tetragonal SrPt₂GaGe (P4/nmm) was studied in DFT-r2SCAN, where its nearest neighbours (Pt–Ge) equals 2.52 Å, its nearest neighbours (Pt–Ga) equals 2.57 Å and its nearest neighbours (Sr–Pt) equals 3.33 Å.
trigonal ordered W₀.₅Mo₀.₅Be₂ (P3̄m1) was studied in DFT-r2SCAN, where its nearest neighbours (Be–Be) equals 2.18 Å, its nearest neighbours (Mo–Be) equals 2.60 Å and its nearest neighbours (W–Be) equals 2.60 Å.
tetragonal CaTiPt₂ (P4/mmm) was studied in DFT-r2SCAN, where its nearest neighbours (Ti–Pt) equals 2.68 Å and its nearest neighbours (Ca–Pt) equals 3.14 Å.
orthorhombic Y₃Rh₄P₄ (Immm) was studied in DFT-r2SCAN, where its nearest neighbours (Rh–P) equals 2.41 Å and its nearest neighbours (Y–P) equals 2.83 Å.